| Formula | Symmetry | System | Theory | Result |
|---|---|---|---|---|
| Tb$_{5}$Se$_{4}$ | R$\bar{3}$m | - | r²SCAN | theoretical density 8.05 g cm⁻³; E$_{hull}$ (compound itself excluded from the hull) 26 meV atom⁻¹; DOS at E$_{F}$ 0.52 per eV per atom |
| LiTbCu$_{2}$P$_{2}$ | P$\bar{3}$m1 | - | r²SCAN | theoretical density 6.55 g cm⁻³; E$_{hull}$ (compound itself excluded from the hull) -38 meV atom⁻¹; DOS at E$_{F}$ 0.06 per eV per atom |
| Cu23Al8Cl | P4/mmm | no spin | r²SCAN | theoretical density 7.18 g cm⁻³; E$_{coh}$ 3.85 eV/atom; DOS at E$_{F}$ 0.251 per eV per atom |
| Ga$_{2}$BiP | I$\bar{4}$2d | - | r2SCAN+rVV10 | theoretical density 6.30 g cm⁻³; E$_{hull}$ (compound itself excluded from the hull) 57 meV atom⁻¹; E$_{coh}$ 3.24 eV/atom |